[scalar-relativistic r2SCAN] two-atom system of uncharged C and Mg in free space, lowest-energy spin-unrestricted solution found: number of unpaired electrons (n_α − n_β) at r = 1.3 Å = 2
[scalar-relativistic Hartree-Fock] an isolated pair of neutral Ba and Pt atoms, lowest electronic state found, spin-unrestricted (remark: unlike r2SCAN's): number of unpaired electrons (n_α − n_β) at r = 0.7 Å = 4, number of unpaired electrons (n_α − n_β) at r = 0.9 Å = 2
[scalar-relativistic r2SCAN] two-atom system of uncharged P and Pt in free space, lowest-energy spin-unrestricted solution found: number of unpaired electrons (n_α − n_β) at r = 0.25 Å = 1, number of unpaired electrons (n_α − n_β) at r = 0.3 Å = 1, number of unpaired electrons (n_α − n_β) at r = 0.35 Å = 1, number of unpaired electrons (n_α − n_β) at r = 0.4 Å = 1, number of unpaired electrons (n_α − n_β) at r = 0.45 Å = 1, number of unpaired electrons (n_α − n_β) at r = 0.5 Å = 1
[scalar-relativistic r2SCAN] an isolated pair of neutral He and I atoms, lowest electronic state found, spin-unrestricted: number of unpaired electrons (n_α − n_β) at r = 0.8 Å = 1, number of unpaired electrons (n_α − n_β) at r = 0.9 Å = 1, number of unpaired electrons (n_α − n_β) at r = 1 Å = 1, number of unpaired electrons (n_α − n_β) at r = 1.1 Å = 1, number of unpaired electrons (n_α − n_β) at r = 1.2 Å = 1, number of unpaired electrons (n_α − n_β) at r = 1.3 Å = 1
[scalar-relativistic CCSD(T)] an isolated pair of neutral Fe and Ba atoms, lowest electronic state found, spin-unrestricted (remark: unlike r2SCAN's): number of unpaired electrons (n_α − n_β) at r = 0.4 Å = 2, number of unpaired electrons (n_α − n_β) at r = 0.5 Å = 2
[scalar-relativistic r2SCAN] two-atom system of uncharged Se and Hf in free space, lowest-energy spin-unrestricted solution found: number of unpaired electrons (n_α − n_β) at r = 0.35 Å = 0.00, number of unpaired electrons (n_α − n_β) at r = 0.4 Å = 0.00, number of unpaired electrons (n_α − n_β) at r = 0.45 Å = 0.00, number of unpaired electrons (n_α − n_β) at r = 0.5 Å = 0.00, number of unpaired electrons (n_α − n_β) at r = 0.6 Å = 0.00, number of unpaired electrons (n_α − n_β) at r = 0.7 Å = 0.00
[scalar-relativistic r2SCAN] two-atom system of uncharged Fe and Lu in free space, lowest-energy spin-unrestricted solution found: number of unpaired electrons (n_α − n_β) at r = 0.7 Å = 1, number of unpaired electrons (n_α − n_β) at r = 0.8 Å = 1, number of unpaired electrons (n_α − n_β) at r = 0.9 Å = 1, number of unpaired electrons (n_α − n_β) at r = 1 Å = 1, number of unpaired electrons (n_α − n_β) at r = 1.1 Å = 1, number of unpaired electrons (n_α − n_β) at r = 1.2 Å = 1
[scalar-relativistic PBE0] two-atom system of uncharged Tc and Cs in free space, lowest-energy spin-unrestricted solution found (remark: unlike r2SCAN's): number of unpaired electrons (n_α − n_β) at r = 0.5 Å = 2, number of unpaired electrons (n_α − n_β) at r = 1.8 Å = 2, number of unpaired electrons (n_α − n_β) at r = 2 Å = 2